Calculated properties

| formula | space group | case | functional | remark | formation energy [eV] |
|---|---|---|---|---|---|
| Fr4ZnP2 | #166 | neutral point defect P_{Zn}, 28-atom cell, μi = μi(pure element) | HSE | doubtful: it includes the strain energy of another functional's geometry | 1.65 |
| LaPbSbO6 | #149 | neutral point defect H_{i}, 27-atom cell, μi = μi(pure element) | GGA-PBEsol | - | -0.22 |
| Y4Ir4Ga | C2/m | neutral Ir interstitial, 27-atom cell, from the pure elements | HSE | doubtful: it includes the strain energy of another functional's geometry | 1.27 |
| Co7Ni2AgCu2 | Cm | neutral Co vacancy (site 2 of 7), 36-atom cell, from the pure elements | SevenNet-0 (machine-learned potential) | - | 0.90 |
| ZrReSe4 | #2 | neutral point defect Zr_{Re}, 36-atom cell, μi = μi(pure element) | rVV10 | doubtful: the cell isn't fully relaxed | -3.07 |
| Ta5Ti3C8 | C222 | neutral C vacancy (site 3 of 3), 32-atom cell, from the pure elements | OFR2 | doubtful: it includes the strain energy of another functional's geometry | 0.97 |
| PbBi2Po4 | #166 | neutral point defect Bi_{i}, 28-atom cell, μi = μi(pure element) | PET-MAD-S 1.6 (machine-learned potential) | doubtful: it includes the strain energy of another functional's geometry | 1.01 |
| MgCu4Zn3 | #123 | neutral point defect V_{Cu}, 32-atom cell, μi = μi(pure element) | BEEF-vdW | doubtful: it includes the strain energy of another functional's geometry | 0.23 |
| CuCoCr4S8 | #216 | neutral point defect V_{Cr}, 28-atom cell, μi = μi(pure element) | PET-OMat-S (machine-learned potential) | - | 3.25 |
| CuGe2P3 | #9 | neutral point defect V_{P} (site 1 of 3), 36-atom cell, μi = μi(pure element) | GGA-PBEsol | - | 1.42 |
| MnFe5CoNi | Immm | neutral Ni vacancy, 32-atom cell, from the pure elements | r²SCAN | - | 2.10 |
| Fe5Ni6Si | #12 | neutral point defect V_{Ni} (next to 7 Fe, 4 Ni and 1 Si), 24-atom cell, μi = μi(pure element) | PET-OMat-S (machine-learned potential) | - | 1.82 |
| Mg3LaRh8 | #8 | neutral point defect V_{Rh} (site 2 of 4), 36-atom cell, μi = μi(pure element) | PET-MAD-S 1.6 (machine-learned potential) | - | 1.42 |
| NbRhPtZn | #119 | neutral point defect Rh_{Zn}, 32-atom cell, μi = μi(pure element) | r2SCAN+SOC | doubtful: it includes the strain energy of another functional's geometry | -0.22 |
| SrRhGe3 | #107 | neutral point defect Ge_{Rh}, 25-atom cell, μi = μi(pure element) | BEEF-vdW | doubtful: it includes the strain energy of another functional's geometry | 1.96 |
| NiAl12 | Im-3 | neutral Al-on-Ni antisite, 52-atom cell, Ni-rich | r²SCAN | - | 1.65 |
| Cd6Se5Te | #25 | neutral point defect Te_{Se} (site 2 of 3), 24-atom cell, μi = μi(pure element) | HSE | doubtful: it includes the strain energy of another functional's geometry | 0.47 |
| Mo12Ir2PtAl | #25 | neutral point defect V_{Ir} (site 1 of 2), 32-atom cell, μi = μi(pure element) | HSE | doubtful: it includes the strain energy of another functional's geometry | 3.57 |
| ScPd12Sn3 | #123 | neutral point defect Sc_{Pd} (site 3 of 5), 32-atom cell, μi = μi(pure element) | r²SCAN | - | -0.49 |
| Cd4Zn3Te7 | #44 | neutral point defect V_{Zn} (site 3 of 3), 28-atom cell, μi = μi(pure element) | r²SCAN | - | 2.74 |
| La5YIn6 | #12 | neutral point defect V_{La} (site 1 of 3), 24-atom cell, μi = μi(pure element) | GGA-PBEsol | doubtful: it relaxed to a cell whose proportions differ from the given one's by over 8% | 1.86 |
| CaLa2Bi9 | #123 | neutral point defect H_{i}, 24-atom cell, μi = μi(pure element) | PET-MAD-S 1.6 (machine-learned potential) | - | 0.99 |
| Al2BAs3 | #44 | neutral point defect V_{B}, 30-atom cell, μi = μi(pure element) | MS1 | doubtful: it includes the strain energy of another functional's geometry | 2.15 |
| La8Ge5As | #82 | neutral point defect V_{La} (site 1 of 2), 28-atom cell, μi = μi(pure element) | r²SCAN | - | 2.76 |
| Cd2SnS2Se | #156 | neutral point defect S_{Sn}, 24-atom cell, μi = μi(pure element) | rev-vdW-DF2 | - | 1.70 |
| PbCdSn2Se4 | Pm | neutral Sn vacancy (site 2 of 2), 32-atom cell, from the pure elements | HSE | doubtful: it includes the strain energy of another functional's geometry | 0.37 |
| Zr4Sb2AsP | #164 | neutral point defect V_{Sb}, 32-atom cell, μi = μi(pure element) | MACE-MPA-0 (machine-learned potential) | - | 3.08 |
| Sc4SiSe3 | #139 | neutral point defect Si_{Se} (site 2 of 2), 32-atom cell, μi = μi(pure element) | r²SCAN | - | 1.98 |
| TaW2SnS8 | P3m1 | neutral W vacancy (site 1 of 2), 36-atom cell, from the pure elements | r2SCAN+rVV10 | - | 5.22 |
| BaSr3Pd | #221 | neutral point defect O_{i}, 35-atom cell, μi = μi(pure element) | GGA-PBEsol | - | -4.79 |
| In2Al2PSb3 | #6 | neutral point defect Al_{P}, 32-atom cell, μi = μi(pure element) | r²SCAN | doubtful | 2.04 |
| SnSi3C2Ge2 | Fmm2 | neutral Li interstitial, 32-atom cell, from the pure elements | GGA-PBEsol | - | -0.24 |